Calculated properties

* PtFe₃ [Pm3̄n], 120-degree spin ordering: PBEsol magnetization M 0.00 μ_B/atom [observed: PtFe3 (Cu3Au (L1_2) type, ordered, Pm-3m): saturation moment per atom = 2.2 μB (extrapolated to 0 K, magnetization)]
* Sn₄ZrS₄Se₆ [P3m1]: PET-OMat-S+D3(BJ) (machine-learned potential) G_H 18.15 GPa, Young's modulus (Voigt–Reuss–Hill average) 45.35 GPa, elastic tensor component C11 105.9 GPa, elastic tensor component C12 30.62 GPa, elastic tensor component C13 13.48 GPa, elastic tensor component C33 22.85 GPa
* GaCs₂H₄F [P4/mmm]: PBEsol effective mass of electrons 0.46 mₑ
* Mn₃Nb₅ [P4/mmm]: PBEsol spectral reflectance at 589 nm 67.81 %, n(193 nm) 0.884, imaginary refractive index (193 nm) 3.010
* Al₂In₂PAs₃ [Cmm2], under biaxial strain of +3% in the (001) plane, other dimensions fixed: r2SCAN elastic strain energy 20.45 meV/atom, half-trace of the in-plane stress tensor (compression negative) 4.144 GPa
* PbCl2-type SnCl₂: GW (G0W0 from LDA) calculated direct band gap 3.963 eV [observed: band gap = 3.9 eV]
* Sn₃Hf₂Te₁₀ [C2/m]: r2SCAN+D3(BJ) enthalpy of formation -0.45 eV/atom
* FeMg₂H₆ [Fm3̄m]: r2SCAN unit-cell edge length a 6.345 Å, volumetric mass density 2.873 g/cm³, average nearest-neighbor distance 1.701 Å, minimum distance from Mg to its nearest neighbors 2.244 Å, maximum distance from Mg to its first-shell neighbors 2.244 Å [observed: a = 6.446 Å (K2PtCl6 type), density = 2.72 g/cm³]
* SnCs₂H₅F [I4mm], at the lattice parameters of Rb₂SnH₅F: r2SCAN optical absorption threshold at 10 per micron 4.968 eV, spectral reflectance at 589 nm 8.938 %, n(589 nm) 1.853, imaginary refractive index (589 nm) 0.000, n(193 nm) 2.331, imaginary refractive index (193 nm) 0.674
* NiRuY₂Ge₄ [Amm2]: PBEsol atomic volume 18.1 Å^3/atom
* Pt₅IrWTa [Amm2]: LDA calculated bandgap 0.00 eV
* IrSn [R-3m]: MACE-MPA-0 (machine-learned potential) elastic Debye temperature θ_D 205.0 K
* PbMgSSe [R3m], uniaxially strained by +2.4% along [0001], zero transverse strain: PET-OMat-S (machine-learned potential) elastic strain energy 4.035 meV/atom, σ_uniaxial (tensile > 0) 2.208 GPa
* NaHSe [P2₁/m]: HISS calculated direct band gap 4.026 eV
* Ta₅Sb [Cmmm], at 0.5 GPa: PBEsol N(E) within ~0.2 eV of E_F 0.742 states/eV per atom
* BaAgAlF6 [P312]: PET-MAD-S 1.6 (machine-learned potential) K_0 58 GPa
* 15R-ZnS, applied [11̄00]–[112̄0] shear of +2.25%: MACE-MPA-0 (machine-learned potential) elastic strain energy 0.954 meV/atom, shear stress component 0.673 GPa
* Sn₃TaS₂Se₆ [P3m1], at 4.5 GPa: r2SCAN+D3(BJ) relative volume variation -9.523 %
* InScB2N4 [I-42m]: PBEsol (remark: without LO-TO splitting) maximum zone-center phonon frequency (no LO-TO splitting) 853 1/cm
* CrTa₂ [I4/mmm]: PBEsol atomic volume 15.5 Å^3/atom
* Hf2CoMg [F-43m]: BEEF-vdW (remark: without LO-TO splitting) maximum zone-center phonon frequency (no LO-TO splitting) 276 1/cm
* RhTa₄Si [I422]: HSE06 (remark: without LO-TO splitting) maximum zone-center phonon frequency (no LO-TO splitting) 401 1/cm
* NiPd₄Ru₄ [I4/mmm]: MACE-MPA-0 (machine-learned potential) atomic volume 14.3 Å^3/atom
* InP, applied [001]–[110] shear of +2.25%: optB86b-vdW effective mass of electrons 0.04 mₑ [observed: unstrained InP (zincblende, F-43m): electron mass = 0.077 m_e (300 K)]